First-principles data

TaCu2 [P6/mmm] by DFT-r2SCAN -> bulk modulus 192 GPa
epidote (Ca2FeAl2Si3O12(OH)) by r²SCAN+U -> largest spin moment within a sphere 3.94 μB
Gd2Si2O7 [Pnma] by DFT-r2SCAN -> gap slope with pressure 46.5 meV/GPa, computed gap slope with log volume -5.33 eV, computed least direct gap slope with log volume -5.34 eV, log moment slope with log volume 0.01, hydrostatic bulk modulus 115 GPa
ordered Sr0.5Ca0.5As [P-62m] by r²SCAN+rVV10 shifted to the HSE06 gap -> computed onset above band gap 1.36 eV, onset of direct absorption at 10 per μm 2.55 eV, direct absorption at 589 nm 2.0 per μm, efficiency of an ideal solar cell 0.5 μm thick by direct absorption 5.6 %
Sr3B2S6 [C2/m] by r²SCAN shifted to the HSE06 gap -> refractive index at 589 nm (at 27° from a) 2.02, refractive index at 589 nm (at 17° from c) 2.29, refractive index at 589 nm (along b) 2.32
(C2H10N2)(C4H2O4) [P-1] by DFT-HSE06 -> computed band gap 4.7 eV
Sm3AuO6 [P-1] by DFT-r2SCAN -> bulk over shear modulus 2.38, longitudinal sound speed 5.09 km/s, transverse sound speed 2.64 km/s, mean sound speed 2.96 km/s, Debye temperature 362 K, minimum lattice thermal conductivity 0.97 W/(m K)
Mn2Fe5Al [I4/mmm] by DFT-r2SCAN -> net moment 1.6 μB/atom
GeAsP [P1] by r²SCAN+rVV10 shifted to the HSE06 gap -> computed onset above band gap 0.34 eV, onset of direct absorption at 10 per μm 1.98 eV, direct absorption at 589 nm 13 per μm, efficiency of an ideal solar cell 0.5 μm thick by direct absorption 21.4 %
Cs3KTl2H6 [P-3m1] by r²SCAN+rVV10 -> shear modulus 11.5 GPa, Young's modulus 27.7 GPa, Poisson ratio 0.20, density 4.80 g/cm³, hydrostatic bulk modulus 15.4 GPa, universal anisotropy index 0.02
Zr2PdPt [Amm2] by DFT-r2SCAN -> permittivity at 633 nm (ε1) -1.4, permittivity at 633 nm (ε2) 19
Sc2S3 [R-3m] by r²SCAN+SOC -> valence spin splitting 0.00 meV, valence spin splitting coefficient α 0.00 eV Å, conduction spin splitting 0.00 meV, conduction spin splitting coefficient α 0.00 eV Å
CaU3Ti8O24 [P-1] by r²SCAN+U -> net moment 0.1 μB/atom
CaIrIn2Al2 [Pmma] by DFT-r2SCAN -> mean Bader basin volume (Ca) 14.7 Å³, mean Bader basin volume (Ir) 34.1 Å³, mean Bader basin volume (In) 26.4 Å³, mean Bader basin volume (Al) 11.1 Å³
Ni3SnSe2S2 [C2] by DFT-r2SCAN -> largest spin moment within a sphere 0.94 μB
InBi2 [I4/mmm] by r²SCAN+rVV10 -> band centre from the Fermi level (filled shells, Bi 6p) -2.61 eV
C16H15AgClN3 [P-1] by r²SCAN+rVV10 -> mean Bader basin volume (Ag) 24.6 Å³, mean Bader basin volume (C) 10.5 Å³, mean Bader basin volume (N) 11.0 Å³, mean Bader basin volume (H) 6.5 Å³, mean Bader basin volume (Cl) 33.1 Å³
CaMg2In2 [I4/mmm] by DFT-r2SCAN -> electrons per atom (filled shells, In 5s) 1.5, band centre from the Fermi level (filled shells, In 5s) -5.70 eV, electrons per atom (filled shells, In 5p) 3.3, band centre from the Fermi level (filled shells, In 5p) -1.82 eV
YPd2Zn [P6_3/mmc] by DFT-r2SCAN -> computed band gap 0.0 eV
Pr2Cu2O5 [Pbam] by DFT-r2SCAN -> mean spins with what they induce (Cu) 0.70 μB
LaMgNiGe2 [P4/nmm] by DFT-r2SCAN (remark: metallic, and in good metals electrons carry most of the heat) -> bulk over shear modulus 1.56, longitudinal sound speed 5.07 km/s, transverse sound speed 2.98 km/s, mean sound speed 3.30 km/s, Debye temperature 365 K, minimum lattice thermal conductivity 0.84 W/(m K)
VFe5 [P4/mmm] by DFT-r2SCAN -> wavelength (dip in reflectance) 500 nm, reflectance (dip in reflectance) 51 %
InV(PO4)2 [C2/m] by r²SCAN+U -> computed band gap 1.7 eV
MnS2 [Pmn2_1] by r²SCAN+rVV10 -> net moment 0.0 μB/atom